Calculated properties

| Crystal | Symmetry | System | Functional | ΔE_N* (MLFF energy and relaxation, not DFT-relaxed) [eV] |
|---|---|---|---|---|
| Sc2SnC MAX phase(0001) slab | - | - | learned potential, on a structure that it relaxed and DFT didn't | -2.16 |
| LiTi2Os3Si3 | Amm2 | (011) surface | learned potential, on a structure that it relaxed and DFT didn't | -1.65 |